When Ti<sub>2</sub>HfS<sub>6</sub> (#162) ((0001)-plane biaxial strain: -1.5%) is calculated with rVV10, the lowest ω<sub>opt</sub>(Γ) (< 0 if imaginary) is 60.70 cm⁻¹.

We ran GGA-PBEsol on AlW<sub>2</sub>Ta<sub>2</sub> (#139) and found that its lowest ω<sub>opt</sub>(Γ) (< 0 if imaginary) is 96.08 cm⁻¹.

We ran HSE on AgMgCsS<sub>2</sub> (#67) and found that its lowest ω<sub>opt</sub>(Γ) (< 0 if imaginary) is 26.30 cm⁻¹.

When W<sub>3</sub>Te<sub>5</sub>O (#8) is calculated with rVV10, the lowest ω<sub>opt</sub>(Γ) (< 0 if imaginary) is 48.84 cm⁻¹.